Simulation summary

We ran HSE06 (relaxed in HSE06) on a-In-Ga-Zn-O (In:Ga:Zn = 4:1:1) containing an O_i defect (at a site where it rests at charge 0 as a peroxide ion, with O bonded to Ga at 1.89 Å, In at 2.26 Å, and O bonded to Zn at 1.98 Å, In at 2.21 Å, Ga at 2.21 Å) (remark: a learned potential made the glass; not checked against measurements, and a related check on crystals missed; one site in one model; includes a lasting rearrangement of the glass) and found that its effective two-electron correlation energy (U_eff) is 0.18 eV.
We ran r2SCAN meta-GGA on Al on Ca's site in Al2Ca [Fd-3m] and found that its relaxation volume in a 96-site supercell is -9.8 Å3 and its QTAIM charge of the Al antisite atom is -0.03 e.
When interstitial carbon (C_i) in alpha-As2Te3 [C2/m] (chemical potentials referenced to the elemental phases) is calculated with rev-vdW-DF2 with HSE06 band edges (remark: a lower state may be missing; not checked against measurements), the energy of defect formation with the Fermi level at the gap centre is 3.42 eV and the energetically most favorable charge state, Fermi level halfway between VBM and CBM is 2 e.
We ran r2SCAN+rVV10 with HSE06 band edges on a boron-for-tellurium substitution (B_Te) in zinc-blende ZnTe (remark: spin-orbit coupling matters here, and is left out; an unsure finite-size correction) and found that its E(-2/-3) - E_VBM is 1.79 eV and its E_CBM - E(-2/-3) is 0.53 eV.
When an O atom (bonded to 2 In and 2 Zn; 3.98 Å from the defect) at an O vacancy holding one H (charge -1; as H on metal; the missing O was bonded to 1 In, 2 Ga and 1 Zn; nearest metals Zn at 1.6 Å, In at 2.0 Å, Ga at 2.3 Å, In at 3.2 Å and Ga at 3.4 Å) in low-density a-InGaZnO4 model with ρ = 5.24 g·cm⁻³ is calculated with HSE06 on r2SCAN geometries (remark: such values missed their lab check; a learned potential made the glass; it may ionize in a larger cell; metals trap two of the electrons, and in HSE06 such forms are almost never as stable as charge +1), the C_Q(¹⁷O) is 3.24 MHz.
We ran ωB97X-D3(BJ) on gaseous InCl3(NH3)⁺ (doublet, cation of: amminetrichloroindium) and found that its maximum Cl–In–N valence angle is 110 deg.
When the MoI3 adsorbate on the mixed molybdenum/nitrogen termination of beta-Mo2N(001) is calculated with rev-vdW-DF2 (remark: some starts fell apart, so it may be short-lived), the ΔZPE_ads is 0.02 eV, the Bader charge on the adsorbate (net) is -0.73 e, the adsorption-induced work function change at a coverage of one adsorbate per 1.08 nm² is 0.20 eV and the highest harmonic vibrational frequency of the adsorbate is 279 cm⁻¹.
We ran r2SCAN+rVV10 on H2O on the bare (10-10) surface of wurtzite ZnO (undissociated, 0.75 molecules/nm²) and found that its adsorption energy (negative if bound) is -1.28 eV.
We ran transition-state theory on rev-vdW-DF2//r2SCAN+rVV10 on bis(ethylbenzene)molybdenum adsorbed on a full inhibitor layer of acetic acid (bound by AcOH → C2H3O* + O* + ½ H2; 3.9 per nm²), less one molecule per cell, on Mo(110) (clean surface) (simulation cell cross-section 1.54 nm²) (remark: not checked against measurements; the adsorbed precursor is ionized, so this holds only at about one per cell; with estimated vibrations) and found that its Arrhenius desorption activation energy of the intact molecule at 250 °C is 1.38 eV, its log10 of the rate coefficient for molecular desorption in s⁻¹ at 150 °C is 2.0, its log10 of the rate coefficient for molecular desorption in s⁻¹ at 250 °C is 5.2 and its log10 of the rate coefficient for molecular desorption in s⁻¹ at 350 °C is 7.3.
We ran r2SCAN+rVV10 on one Ne atom in fluorinated silicate glass (SiOF) containing 7 at.% F (Si36F8O68 cell) (most favorable site in one cell, center to nearest glass atom 2.93 Å before insertion, shortest contact after insertion 2.94 Å for Ne–O, no thermal motion) (remark: the glass is a bond-switching model) and found that its Ne Bader charge is -0.02 e, its max. atomic displ. (host atoms) is 0.01 angstrom and its strain energy E_strain of the host glass is 0.00 eV.
We ran rev-vdW-DF2 on the reaction HI* + O* → OH* + I* on Cu(111) (remark: this method missed its lab check; probably too high; no saddle, as the path falls straight to the products; the top lies below the separated reactants or products) and found that its maximum energy along the proposed reaction path, relative to the separately adsorbed reactants is -0.15 eV.
When zincblende Al0.83Sc0.17N with 16.7% Y cation substitution (0 GPa, Al32Sc8Y8N48 quasirandom supercell, single configuration) is calculated with HSE06 on r2SCAN+rVV10 geometries (remark: not checked against measurements), the VBO vs. wurtzite phase, anion-site alignment is -0.06 eV and the CBM offset from the wurtzite phase with alignment at the anions is -0.50 eV.